## chalcopyrite AgGaS2, (110) surface plane, 6.1 Å film
PBE+D3(BJ) results
calculated smallest direct gap: 1.946 eV
measured: bulk AgGaS2 (chalcopyrite, I-42d): band gap 2.7 eV (298 K)

## CrFe2S4Ti [P2/m]
RPBE results
remark: doubtful: it includes the strain energy of another functional's geometry
energy of mixing from TiFeS2 and CrFeS2 in the P-3m1 structure: -2.014 meV/atom

## 2H-Te2W [P6_3/mmc], two-dimensional crystal, 4 layers
r2SCAN results
electron affinity: 3.7 eV

## B3PAsSb [P3m1], (11-20) surface, 6.8 Å film
r2SCAN results
electron affinity: 4.7 eV

## SeY [I4/mmm], neutral Se vacancy, under -2% of biaxial strain in the (001) plane, 32-atom cell, Y-rich
PET-MAD-S 1.6 (machine-learned potential) results
formation energy: -0.4 eV

## GeSb2Se2Te2 [R3m], two-dimensional crystal, 1 layer
LDA results
remark: doubtful
electron affinity: 4.7 eV

## GaAl2BAs4 [Pm]
PBE results
calculated widest gap near the Fermi level: 0.418 eV
calculated gap between filled and empty levels: 0.418 eV

## B2CoFe [Pmc2_1], (010) surface plane, 3.9 Å film
SevenNet-l3i5 (machine-learned potential) results
surface energy: 2.7 J/m²

## MoReS4 [C2/m], sheet, 2 layers
LDA (VWN) results
density of states within about 0.2 eV of the Fermi level: 0.454 states/eV per atom

## Al2AsGaP2 [P3m1], (11-20) surface plane, 3.9 Å film
HSE06@PBE results
electron affinity: 3.4 eV

## GeSb2Te4 [R3m], neutral Sb antisite on the Ge site, 28-atom cell, from the pure elements
LDA results
formation energy: 0.3 eV

## Br3CuRb [Pbcn], (010) surface plane, 6.1 Å film
r2SCAN results
remark: not the ground state
largest spin moment on one atom: 0.505 μB

## CoFeNi2 [Cm]
PBEsol results
net magnetic moment: 1.3 μB per atom

## Al3As5Ga2 [I-4m2]
PBE results
lattice constant a: 4.063 Å
lattice constant c: 28.63 Å
density: 4.181 g/cm³
mean distance to the nearest neighbour: 2.483 Å
shortest distance between two atoms: 2.480 Å

## Pb2HfSnO6 [Pmm2]
HSE06@PBE results
calculated band gap: 3.5 eV

## CTa2, (10-10)-oriented film, about 8 Å thick, with V for the outermost Ta
PBE results
mean distance to the nearest neighbour: 2.115 Å
height between the outermost atoms: 6.395 Å
distance from a replaced site to the nearest atom of the rest of the film: 2.017 Å

## hcp Al [P6_3/mmc]
PBEsol results
density of states within about 0.2 eV of the Fermi level: 0.410 states/eV per atom
mean Fermi velocity: 15.05 10⁵ m/s

## hexagonal Lu2O3, (0001) surface plane, 5.7 Å film
PBE+D3(BJ) results
ionization potential: 6.5 eV

## TiMg [Pm-3m]
r2SCAN results
density of states within about 0.2 eV of the Fermi level: 0.757 states/eV per atom
mean Fermi velocity: 2.309 10⁵ m/s

## GeSi6Sn [P-42m], neutral Ge vacancy, 32-atom cell
PBEsol results
mean outward shift of the defect site's first shell of neighbours: -0.322 Å
largest shift of a host atom: 0.570 Å

## CdZnSe2 [R3m], (11-20) surface, 16.8 Å film
r2SCAN results
ionization potential: 6.0 eV

## GeO4Ti [P-42_1m], (100) surface plane, 4.6 Å film
r2SCAN results
ionization potential: 8.5 eV

## GeSi [R-3m], (10-10) surface plane, 5.7 Å film, hydrogen-capped
r2SCAN results
calculated band gap: 1.8 eV
measured: Si0.5Ge0.5 (alloy, amorphous): optical gap 1.45 eV (film, hydrogenated a-Si,Ge:H, about 50 at.% Ge, glow discharge, Tauc plot)

## beta-Ge3N4 [P63/m]
PBE+D3(BJ) results
calculated smallest direct gap: 2.002 eV